Calculated properties

MnFe2AlC in C2/m; r2SCAN+SOC; orbital moments (spins along [1 0 −0.31], Mn) 0.018 μB; orbital moments (spins along [1 0 −0.31], Fe) 0.051 μB; orbital moments (spins along [1 0 −0.31], Al) -0.003 μB; orbital moments (spins along b, Mn) 0.014 μB; orbital moments (spins along b, Fe) 0.042 μB; orbital moments (spins along b, Al) 0.001 μB
Na$_{14}$Cd$_2$O$_9$ in P$\bar{3}$, cadmium-on-sodium antisite defect, site 6g at 0.04 0.36 0.09, in the growth that favours it most; r2SCAN with HSE06 band edges; formation energy with Fermi level in mid gap -0.29 eV
stannite-type copper cadmium tin sulphide, nickel at the tin position; DFT-HSE06; transition level above valence band (-1/-2) 0.74 eV; transition level below conduction band (-1/-2) 0.46 eV
BiSnSbO6 in P312, Si on Sb's site, in the growth that favours it most; r2SCAN with HSE06 band edges (remark: further charges may be stable); formation energy with Fermi level in mid gap 1.29 eV